TiCl₂ (titanium chloride) (No. 225)
functional: r2SCAN meta-GGA
net magnetization: 0.67 μB per atom

NiAs-type ZrTe
functional: vdW-DF-cx
DOS within ~0.2 eV of E_F: 0.387 states/eV per atom

In2AlSbAs2 (I-4m2)
functional: DFT (PBEsol)
remark: without LO-TO splitting
ω_max(Γ): 324 cm^-1

AlB2-type LuB₂ (No. 191)
functional: DFT (PBE)
DOS within ~0.2 eV of E_F: 0.287 states/eV per atom
Fermi-surface average of v_F: 6.865 10⁵ m/s

Ti (No. 191)
functional: MEAM (force field)
remark: without LO-TO splitting
ω_max(Γ): 254 cm^-1

tetragonal LaC₂ (No. 139), ε_biax = +2.4% in the (001) plane, all other strains zero
functional: DFT (PBEsol)
DOS within ~0.2 eV of E_F: 0.350 states/eV per atom
Fermi-surface average of v_F: 7.130 10⁵ m/s
unscreened plasma energy averaged over polarisation directions: 5.611 eV
bare in-plane plasma frequency ω_p,ab: 5.103 eV
c-axis Drude plasma frequency: 6.510 eV
ρ × λ (directional average): 12.49 10⁻¹⁶ Ω m²

cubic SrF₂ (No. 225), (001) plane strained biaxially by -0.8%
functional: DFT-LDA
lowest q = 0 optical phonon frequency ν_opt (minus sign if imaginary): 250.6 cm^-1

NaLi₂As (sodium lithium arsenide) (No. 225)
functional: PET-OMat-S (machine-learned potential)
lowest q = 0 optical phonon frequency ν_opt (minus sign if imaginary): 145.8 cm^-1

wurtzite GeC, (0001) plane strained biaxially by -1%
functional: DFT (PBEsol)
computed band-gap energy: 2.31 eV

spinel ZnIn2O4 (Fd-3m)
functional: PET-OMAD-S (machine-learned potential)
volume per atom: 12.7 Å^3/atom

zircon-type YAsO₄ (No. 141)
functional: PET-OMAD-S (machine-learned potential)
elastic constant C44: 60.73 GPa
ν_VRH: 0.313
polycrystalline longitudinal elastic wave velocity v_l: 6.604 km s⁻¹
shear sound speed (polycrystalline): 3.444 km s⁻¹
θ_D^el: 485.5 K

zincblende BN, 16 GPa
functional: DFT (PBEsol)
isotropic average of the lattice thermal conductivity tensor at room temperature: 1097 W/mK
mean phonon thermal conductivity κ_ph at room temperature, excluding phonon-isotope scattering: 2228 W/mK
measured: BN (cubic, F-43m) at ambient pressure: thermal conductivity 6 W/(cm K) (polycrystal)